{"formula": "Pb4SSe2Te", "sg": "P4/mmm", "case": "-0.5% biaxial strain parallel to (001)", "xc": "DFT-r2SCAN", "minimum optical phonon frequency ω_min at the Γ point (imaginary modes negative) [cm⁻¹]": -64.23}
{"formula": "VSCl", "sg": "C2/m", "xc": "r2SCAN+D3(BJ)", "remark": "doubtful", "minimum optical phonon frequency ω_min at the Γ point (imaginary modes negative) [cm⁻¹]": 137.0}
{"formula": "Ba2GeSn", "sg": "Amm2", "case": "(001) plane strained biaxially by +2.25%, remaining dimensions unchanged", "xc": "DFT-PBEsol", "mean density of states in a window of roughly ±0.2 eV centred on E_F [states/eV per atom]": 0.378, "mean Fermi velocity ⟨v_F⟩ [10⁵ m/s]": 3.040, "ΔE vs. the undeformed cell [meV/atom]": 7.986, "average in-plane stress (σ_xx + σ_yy)/2 (tensile > 0) [GPa]": 1.598}
{"formula": "SbYZn6", "sg": "P4/mmm", "case": "constrained to the YPd6Sb lattice", "xc": "DFT-PBEsol", "mean density of states in a window of roughly ±0.2 eV centred on E_F [states/eV per atom]": 0.468}